Calculated properties

With r2SCAN molecular dynamics, we obtain for the recoil ejection of SiCl from the surface of H-passivated Si(100)-2×1 (one H on every dimer atom) after H-to-Cl exchange at an areal density of 6.8 nm⁻² (individual trajectory after a 9.526 eV surface-normal kick toward the vacuum on SiCl as a whole, linked to the slab by 3 Si–Si bonds, its Si located 1.94 Å below the uppermost atom, 1.18 nm² cell at 0 K) a rise of the SiCl (at 9.72 fs) of 0.51 Å, a rise of the SiCl (at 20.19 fs) of 1.01 Å, a rise of the SiCl (at 33.85 fs) of 1.55 Å, a rise of the SiCl (at 50.62 fs) of 2.07 Å, a rise of the SiCl (at 69.29 fs) of 2.55 Å and a rise of the SiCl (at 91.66 fs) of 3.03 Å.